With r2SCAN, we obtain for the Σ73 (830)[001] symmetric tilt grain boundary in fcc Ir (remark: this method missed its lab check) a grain boundary energy of 1.877 J/m^2 and an areal excess volume of 0.42 Å.

With r²SCAN+rVV10 on rev-vdW-DF2 geometries, we obtain for an ordered monolayer of the sulfonic acid C4H10O3S (R-SO3H → RSO3* + H*, R = butyl, H* on a surface anion) on pristine (101) face of TiO2 in the anatase structure (remark: not checked against measurements; a small difference, which magnifies errors) a reaction energy per additional molecule as coverage goes from 2.58 to 3.45 nm⁻² (negative if favourable) of -2.0 eV and a reaction energy per additional molecule as coverage goes from 3.45 to 5.17 nm⁻² (negative if favourable) of -1.2 eV.

With HSE06 on r²SCAN geometries, we obtain for an O atom (bonded to 1 In and 3 Zn at 2.00 to 2.19 Å) in amorphous mixed oxide of indium, gallium and zinc in the atomic proportions 1:1:4 (quenched, defect-free, sample ID 2) (remark: such values missed their lab check; a learned potential made the glass) a ¹⁷O quadrupole coupling C_Q (eQV_zz/h) of 2.23 MHz.

With PBE0-D3(BJ), we obtain for the gas-phase reaction BiH2(SiH3) → BiH + SiH4 (remark: not checked against measurements; spin-orbit coupling is treated only roughly) a ΔH_rxn at 298 K of 51.5 kJ mol⁻¹ and an entropy change of the reaction at 298 K and 1 bar of 104 J/(mol K).

Calculations on Mo migration by the interstitial mechanism in 4H-SiC [P63mc] (path: the lowest for long-range travel within one plane, charge +1) with PBEsol (remark: not checked against measurements) yield a migration barrier of 3.25 eV.

Calculations on an O atom (neighbours Ga at 1.88 Å (which has 4 O), Ga at 1.97 Å (5 O), In at 2.24 Å (5 O), In at 2.55 Å (6 O)) in a-InGaZnO4 cooled at a rate of 270 × 10¹² K/s (quenched, defect-free, sample ID 3) with r2SCAN (remark: not checked against measurements; a learned potential made the glass) yield an initial-state ΔBE(O 1s) vs. the O mean in the defect-free film of 0.22 eV.

Calculations on the gas-phase ligand exchange Cu(acac)2 + SiH2Cl2 → CuH(acac) + SiHCl2OC(CH3)(CHC(CH3)(O)) (acac: acetylacetonate) with ωB97X-D3(BJ) yield an entropy change of the reaction at 298 K and 1 bar of 17.5 J/(mol K) and a ZPE correction to ΔH_rxn of -0.9 kJ mol⁻¹.

With ωB97M-V//ωB97X-D3(BJ), we obtain for the appearance of Br⁺ from gaseous WOBr3 under electron impact (co-products: WOBr2 + 2 e⁻) (remark: not checked against measurements; a ground state's spin is unsure) a thermochemical threshold E_th(0 K) of 14.76 eV.

With PBEsol (partly with r²SCAN force constants) + T-matrix and Boltzmann transport, we obtain for Se on Ge's site in zinc-blende GeSi [F-43m] (ordered model, charge +1, 1 unpaired electron, no free-carrier scattering, 1e20 defects/cm³, 300 K, relaxation-time approximation) (remark: the same calculation in r2SCAN missed its lab check on dopants that give free carriers; leaves out scattering by the defect's spin or reorientation; from a small supercell, whose images affect the defect strongly; the real, disordered material conducts heat much less well) a phonon frequency at 50% cumulative lattice thermal conductivity of 1.4 THz and a MFP below which phonons contribute 50% of the lattice thermal conductivity of 560 nm.

Calculations on Ga-substituted wurtzite Al0.75Sc0.25N (16.7% cation-site substitution) ((0001) film, equibiaxial strain +1%, one SQS realization, cell contents Al28Sc12Ga8N48) with LDA (remark: the same calculation in r2SCAN+rVV10 missed its lab check) yield a kt2 (electromechanical coupling) of 19.9 %.

Calculations on the aqueous reaction Si(NH2)3(NHSiH3) + H2O → NH3 + Si(OH)(NH2)2(NHSiH3) (undissociated molecules at 1 mol/L in pure water, no explicit solvent) with r²SCAN-D4/SMD//B3LYP-D4 (remark: checked against only a few measurements) yield a free energy of reaction ΔG_r (T = 25 °C) of -52.9 kJ mol⁻¹.

Calculations on the surface step CH3NCH2O* + O* → CH3NCHO* + OH* on the (111) face of copper with r²SCAN+rVV10//rev-vdW-DF2 (remark: not checked against measurements) yield a reaction energy for separately adsorbed reactants and products of -1.24 eV.

Calculations on SiClN(CH3)2 adsorbed on Si-terminated ZrSi2(021) (axes c < a < b) with optB88-vdW//rev-vdW-DF2 (remark: the same calculation in rev-vdW-DF2 missed its lab check) yield a ΔE_f (references: CH4(g), NH3(g), SiH4(g), HCl(g), H2(g)) of -0.46 eV.

With PBEsol ΔSCF on HSE06 geometries, we obtain for an O atom (bonded to 1 Si at 1.64 Å and 2 Hf at 2.12 to 2.31 Å; 2.6 Å from the defect's centre; 0.2 Å into the amorphous SiO2 from the interface) at interstitial H (charge -1; 0.5 Å into the amorphous SiO2 from the interface) in a stack of amorphous SiO2 capped with amorphous HfO2 (remark: atoms' shifts narrowly missed their lab check; one small model of the interface; includes a wider rearrangement of the stack; includes this model's interface dipole) an O 1s binding energy shift relative to the average inside the defect-free amorphous HfO2 of 0.68 eV, an O 1s core-level shift in the initial-state approximation, relative to the average for atoms inside the amorphous HfO2 in the absence of the defect of 0.07 eV and a final-state contribution to the O 1s core-level shift relative to the mean line inside defect-free amorphous HfO2 of 0.61 eV.

Calculations on the [0001] step on the (10-10) surface of Ru [#194] (not reconstructed, height of one monolayer) with r²SCAN+rVV10 on rescaled PBEsol geometries (remark: not checked against measurements; run without spin, though a magnetic state lies lower; fitted to a few narrow terraces) yield a step-step interaction coefficient A (energy per unit length A/w², terrace width w) of 296 meV Å.

Calculations on the F⁻-facilitated Si–Si hydrolysis step in aqueous silicon etching (cluster model Si(OH)3-SiH3) (3 additional explicit waters, etchant concentration 1 mol/L, associative mechanism, alternative to the lowest-energy path located) with ωB97M-V/C-PCM//B3LYP-D4 (remark: this method missed its lab check) yield a Gibbs free energy barrier at 25 °C (largest rise from the reactants or any preceding minimum) of 70.2 kJ mol⁻¹.

Calculations on the gas-phase reaction Ru(EtCp)(dmpd) → Ru(dmpd) + EtCp (dmpd: 2,4-dimethylpentadienyl) with ωB97M(2)//PBE0-D3(BJ) (remark: not checked against measurements; far from the other functionals) yield a bond dissociation enthalpy at 298 K of 578.1 kJ mol⁻¹.

With r²SCAN+rVV10//rev-vdW-DF2, we obtain for OH adsorbed on N/Ti-terminated TiN(100) (slab cell with a surface area of 1.07 nm²) (remark: not checked against measurements) an E_f per adsorbate at 0.9 nm⁻² (average, referenced to H2O(g) and H2(g)) of -1.13 eV, an E_f per adsorbate at 3.7 nm⁻² (average, referenced to H2O(g) and H2(g)) of -1.27 eV, an E_f per adsorbate at 5.6 nm⁻² (average, referenced to H2O(g) and H2(g)) of -1.25 eV, an E_f per adsorbate at 7.5 nm⁻² (average, referenced to H2O(g) and H2(g)) of -1.23 eV, an E_f per adsorbate at 9.3 nm⁻² (average, referenced to H2O(g) and H2(g)) of -1.22 eV and an E_f per adsorbate at 11.2 nm⁻² (average, referenced to H2O(g) and H2(g)) of -1.19 eV.

Calculations on an O atom (bonded to 3 Hf at 2.08 to 2.13 Å; 6.5 Å into the amorphous HfO2 from the interface) in a stack of HfO2/Si(001) with PBEsol ΔSCF on HSE06 geometries (remark: atoms' shifts narrowly missed their lab check; one small model of the interface) yield an O 1s binding energy shift relative to the average inside the amorphous HfO2 of 0.09 eV, an initial-state contribution to the O 1s core-level shift relative to the mean line inside the amorphous HfO2 of 0.10 eV and a total minus initial-state O 1s core-level shift (both relative to the mean line inside the amorphous HfO2) of -0.01 eV.

With r²SCAN-D4//ωB97X-D3(BJ), we obtain for the gas-phase abstraction Co(tmeda)Cl2 + CH3 → Co(tmeda)Cl + CH3Cl (tmeda: tetramethylethylenediamine) (remark: the same calculation in ωB97M-V missed its lab check on transition metals' reaction enthalpies) a Δ_rH(298 K) of 70.4 kJ mol⁻¹.

With r²SCAN+rVV10, we obtain for the band of the umbrella of CH3 bonded to Si (one mode per cell) at the reacting site after the step O-H* + SiMe2(NMe2)2 → O-SiMe(NMe2)2* + CH4 on low-cristobalite SiO2(101) (single-silanol coverage: 4.9 nm⁻²) (1.6 nm² per periodic cell) (remark: such values missed their lab check in r2SCAN+rVV10; the product may have lower forms) a harmonic vibrational wavenumber ν̃ of 1279 cm⁻¹ and a harmonic band position after H → D exchange of 1016 cm⁻¹.

Calculations on one Co atom in Al(111) (substitutional site, top surface layer) with rev-vdW-DF2 (remark: this method missed its lab check on pure metals; a lower magnetic state may have been missed; reference state: a lower magnetic state may have been missed) yield a seg. energy (ref. like site at depth 4.7 Å, negative favors this site) of 0.30 eV.

With ωB97M(2)//PBE0-D3(BJ), we obtain for the gas-phase reaction Rh(C5Me5)(CO)2 → Rh(C5Me5)(CO) + CO (remark: not checked against measurements; a ground state's spin is unsure) a bond dissociation enthalpy at 298 K of 231.4 kJ mol⁻¹.

Calculations on a zinc dopant on a lanthanum site in hexagonal La2O3 (charge -1, atom: O with 5 La at 2.42 to 2.81 Å, 3.5 Å from the defect) with PBEsol ΔSCF on r²SCAN geometries (remark: such values missed their lab check) yield an O 1s core-level shift relative to the same site in the perfect crystal of -0.33 eV and an O 1s BE shift referenced to the mean over O sites in the pristine host of -0.59 eV.